formula, symmetry, system, functional, remark, result
TiNbSi2, Immm, -, PW91, -, D(E) averaged from about 0.2 eV below to about 0.2 eV above EF 0.483 states/eV per atom; mean Fermi velocity ⟨vF⟩ 5.363 10⁵ m/s
AuAg, -, "(11-20) thin film, ~7 Å thick, outermost Ag replaced by Pt", rSCAN, doubtful, D(E) averaged from about 0.2 eV below to about 0.2 eV above EF 0.322 states/eV per atom
L21 TiCo2Mn, -, -, PW91, -, D(E) averaged from about 0.2 eV below to about 0.2 eV above EF 0.501 states/eV per atom; mean Fermi velocity ⟨vF⟩ 2.890 10⁵ m/s; electron spin polarization in an energy window around EF 53.23 %; maximum spin magnetic moment on a single atom 3.045 μB
MoIr, P-6m2, "(11-20) surface, 6.8 Å film", DFT-LDA, -, D(E) averaged from about 0.2 eV below to about 0.2 eV above EF 1.131 states/eV per atom
Co2Pt3Ni (100) surface, C2/m, 6.5 Å thick film, DFT (PBEsol), -, D(E) averaged from about 0.2 eV below to about 0.2 eV above EF 1.444 states/eV per atom; electron spin polarization in an energy window around EF -70.37 %; maximum spin magnetic moment on a single atom 1.951 μB
CaGa2C2 (110) surface, P2/m, 10.2 Å thick film, r²SCAN+rVV10, -, D(E) averaged from about 0.2 eV below to about 0.2 eV above EF 0.218 states/eV per atom
Ga3SbS4 (100) surface, I4/mmm, 13.7 Å thick film, DFT (PBE), doubtful, D(E) averaged from about 0.2 eV below to about 0.2 eV above EF 0.376 states/eV per atom
hcp Ru (10-10) surface, -, 11.6 Å thick film, optB88-vdW, -, D(E) averaged from about 0.2 eV below to about 0.2 eV above EF 1.216 states/eV per atom
rutile IrO2 (001) surface, -, 4.8 Å thick film, DFT (PBE), -, D(E) averaged from about 0.2 eV below to about 0.2 eV above EF 1.080 states/eV per atom
Ir3Pt, P6_3/mmc, -, DFT-LDA, -, D(E) averaged from about 0.2 eV below to about 0.2 eV above EF 1.517 states/eV per atom
Nb2AsP (010) surface, Imm2, 5.1 Å thick film, DFT (PBEsol), -, D(E) averaged from about 0.2 eV below to about 0.2 eV above EF 0.909 states/eV per atom
SrMn2As2, P-3m1, "(11-20) surface, 4.0 Å film", r2SCAN meta-GGA, not the ground state, D(E) averaged from about 0.2 eV below to about 0.2 eV above EF 0.376 states/eV per atom; electron spin polarization in an energy window around EF 53.42 %; maximum spin magnetic moment on a single atom 3.610 μB
dhcp Al (0001) surface, P6_3/mmc, 4.7 Å thick film, WC, doubtful, D(E) averaged from about 0.2 eV below to about 0.2 eV above EF 0.602 states/eV per atom
CaPd2As2, I4/mmm, -, DFT-LDA, -, D(E) averaged from about 0.2 eV below to about 0.2 eV above EF 0.380 states/eV per atom
dhcp Pd, P63/mmc, "(0001) surface, 6.8 Å film", DFT (PBE), -, D(E) averaged from about 0.2 eV below to about 0.2 eV above EF 2.490 states/eV per atom
Nb4AlTe8, F-43m, "(001) surface, 16.9 Å film", DFT (PBE), -, D(E) averaged from about 0.2 eV below to about 0.2 eV above EF 0.528 states/eV per atom
PtPd3Ni2Si3, Amm2, "(010) surface, 15.8 Å film", DFT-LDA, -, D(E) averaged from about 0.2 eV below to about 0.2 eV above EF 0.286 states/eV per atom
TaZrN, -, "(100) thin film, ~8 Å thick, outermost Zr replaced by Hf", DFT (PBE), -, D(E) averaged from about 0.2 eV below to about 0.2 eV above EF 0.824 states/eV per atom
BaZrPI (11-20) surface, R3m, 8.1 Å thick film, vdW-DF-cx, -, D(E) averaged from about 0.2 eV below to about 0.2 eV above EF 0.639 states/eV per atom
WSnO4 (100) surface, Cmmm, 10.2 Å thick film, DFT (PBEsol), -, D(E) averaged from about 0.2 eV below to about 0.2 eV above EF 0.404 states/eV per atom
hcp Zn, -, -, DFT (PBE), -, D(E) averaged from about 0.2 eV below to about 0.2 eV above EF 0.195 states/eV per atom; mean Fermi velocity ⟨vF⟩ 14.07 10⁵ m/s
Ti2AlC MAX phase, P63/mmc, "(10-10) surface, 8.0 Å film", DFT (PBEsol), -, D(E) averaged from about 0.2 eV below to about 0.2 eV above EF 0.691 states/eV per atom
YMoSe3, P3m1, "2D slab, 1L", PBE+D3(BJ), -, D(E) averaged from about 0.2 eV below to about 0.2 eV above EF 0.459 states/eV per atom; electron spin polarization in an energy window around EF 9.07 %; maximum spin magnetic moment on a single atom 0.964 μB
TaWMo2 (110) surface, Fm-3m, 9.0 Å thick film, DFT (PBEsol), doubtful, D(E) averaged from about 0.2 eV below to about 0.2 eV above EF 0.693 states/eV per atom